Computed values

| Compound | Theory | Remark | Relative energy of the surface-bond-cleaving geometry versus the lowest-lying intact geometry [eV] |
|---|---|---|---|
| 6-atom Ru cluster on TiN(111) capped by 1 ML NH occupying the N sites of the following layer | r²SCAN+rVV10 | an idealized termination; this method missed its lab check; reactions weren't searched for, so a lower one may exist | -3.96 |